With rev-vdW-DF2, we obtain for the decomposition of surface-bound CH3CH(CH3)CH2CH(CH3)CH3 to surface-bound CH3CH(CH3)CH2C(CH3)CH3 and hydrogen adatom on Ru(0001) (remark: this method missed its lab check) a barrier height from the adsorbed reactant to the transition state of 0.82 eV and a transition-state energy referenced to the vapour-phase reactant of 0.06 eV.
With RPBE//rev-vdW-DF2, we obtain for the surface reaction SiBrCl3(ads) → SiCl3(ads) + Br(ads) on C49-TiSi2(021) with Si termination (lattice parameters a < c < b) (remark: the saddle is mainly another motion than the bond's breaking; the reactant is unbound in this method, so this means little) a barrier height from the adsorbed reactant to the transition state of 0.96 eV.
With RPBE//rev-vdW-DF2, we obtain for the decomposition of surface-bound CH3CH2C(O)CHCHCCH to surface-bound CH3CHC(O)CHCHCCH and hydrogen adatom on Mo(110) a barrier height from the adsorbed reactant to the transition state of 0.65 eV and a transition-state energy referenced to the vapour-phase reactant of -3.48 eV.
Calculations on the decomposition of surface-bound CH3NH2 to surface-bound CH2NH2 and hydrogen adatom on Ir(111) with RPBE//rev-vdW-DF2 yield a barrier height from the adsorbed reactant to the transition state of 1.09 eV and a transition-state energy referenced to the vapour-phase reactant of 0.34 eV.
Calculations on the reaction Ta(CH3CH(CH2)CH3)F4* → Ta(CH3C(CH2)CH3)F4* + H* on Al-terminated Al3Ta(110) with optB88-vdW//rev-vdW-DF2 (remark: the same calculation in rev-vdW-DF2 missed its lab check; the barrier may be too low, as DFT didn't follow the whole path) yield a barrier height from the adsorbed reactant to the transition state of 0.53 eV.
With RPBE//rev-vdW-DF2, we obtain for CH3CNCH3(ads) → CH3NCCH2(ads) + H(ads) on Al3Sc(111) with mixed Al/Sc termination a barrier height from the adsorbed reactant to the transition state of 1.01 eV.
With optB88-vdW//rev-vdW-DF2, we obtain for the reaction Al(C2H5)2(Cp)* → Al(C2H5)(Cp)* + C2H5* on Al-terminated Al3Ti(110) (remark: the same calculation in rev-vdW-DF2 missed its lab check; the barrier may be far too high, as the path may not begin at the reactant's lowest pose; the saddle is mainly another motion than the bond's breaking) a barrier height from the adsorbed reactant to the transition state of 0.53 eV and a transition-state energy referenced to the vapour-phase reactant of -0.59 eV.
With RPBE//rev-vdW-DF2, we obtain for the reaction Rh(acac)2* → Rh(CH3C(O)CHC(CH2)O)(acac)* + H* on Rh(111) (acac: acetylacetonate) a barrier height from the adsorbed reactant to the transition state of 0.41 eV.